Calculated properties

When Rb2MoCl6 in Fm-3m is calculated with GGA-PBE, the density is 2.943 g/cm³, the mean distance to the nearest neighbour is 2.672 Å, the lattice constant a is 10.27 Å and the mean distance from the Mo site to its 6 nearest neighbours is 2.397 Å. When it is measured, a = 9.99 Å (K2PtCl6 type, X-ray powder diffraction).

When PbHfO3 in R3m is calculated with GGA-PBE, the density is 9.861 g/cm³, the mean distance to the nearest neighbour is 2.128 Å, the lattice constant a is 5.879 Å, the lattice constant c is 7.319 Å and the mean distance from the Hf site to its 3 nearest neighbours is 2.039 Å.

We ran GGA-PBEsol on CSi7 in R3 and found that its density is 2.783 g/cm³, its mean distance to the nearest neighbour is 2.078 Å, its lattice constant a is 8.751 Å, its lattice constant c is 5.630 Å and its mean distance from the C site to its 4 nearest neighbours is 1.962 Å.

We ran r2SCAN meta-GGA on SrHfO3 in Pnma and found that its density is 7.689 g/cm³, its mean distance to the nearest neighbour is 2.167 Å, its lattice constant a is 5.780 Å, its lattice constant b is 8.147 Å, its lattice constant c is 5.762 Å and its shortest distance from Hf to another atom is 2.073 Å. In experiments on it, the density is 7.6 g/cm³ (orthorhombic perovskite) and a = 4.069 Å (perovskite, pseudocubic cell, on the paper's own axes).

We ran r2SCAN meta-GGA on TaRu3 in Pm-3m (+1% uniaxial strain along [110]) and found that its density is 13.74 g/cm³ and its longest distance from Ru to its first shell of neighbours is 2.769 Å.

When PtSi in F-43m is calculated with GGA-PBE, the density is 9.264 g/cm³, the mean distance to the nearest neighbour is 2.351 Å, the lattice constant a is 5.429 Å and the shortest distance from Pt to another atom is 2.351 Å. As measured, PtSi (MnP type, Pnma) has a density of 12.394 g/cm³ (X-ray density).

We ran GGA-PBE on RuSi2 in Fm-3m and found that its density is 5.707 g/cm³, its mean distance to the nearest neighbour is 2.458 Å, its lattice constant a is 5.678 Å and its mean distance from the Ru site to its 8 nearest neighbours is 2.458 Å.

We ran r2SCAN meta-GGA on NbW2VSi5 in Cm and found that its density is 8.612 g/cm³, its mean distance to the nearest neighbour is 2.621 Å, its lattice constant a is 8.587 Å, its lattice constant b is 3.224 Å, its lattice constant c is 9.751 Å and its β of the conventional cell is 111.4 °.

When IrNi in R-3m is calculated with DFT-LDA, the density is 17.13 g/cm³, the mean distance to the nearest neighbour is 2.541 Å, the lattice constant a is 2.624 Å, the lattice constant c is 12.24 Å and the mean distance from the Ni site to its 12 nearest neighbours is 2.582 Å.

We ran GGA-PBEsol on NiCuMg in P3m1 and found that its density is 6.230 g/cm³, its mean distance to the nearest neighbour is 2.539 Å, its lattice constant a is 2.706 Å, its lattice constant c is 12.32 Å and its mean distance from the Mg site to its 12 nearest neighbours is 2.665 Å.

When AlSi2S6 in C222 is calculated with GGA-PBEsol, the density is 1.861 g/cm³, the mean distance to the nearest neighbour is 2.134 Å, the lattice constant a is 6.337 Å, the lattice constant b is 10.64 Å, the lattice constant c is 7.291 Å and the mean distance from the S site to its 2 nearest neighbours is 2.170 Å.

When ZrSe2 in Fm-3m is calculated with GGA-PBE, the density is 5.758 g/cm³, the mean distance to the nearest neighbour is 2.858 Å, the lattice constant a is 6.600 Å and the mean distance from the Se site to its 4 nearest neighbours is 2.858 Å. In the lab, ZrSe2 (hexagonal, P-3m1) shows a density of 5.48 g/cm³.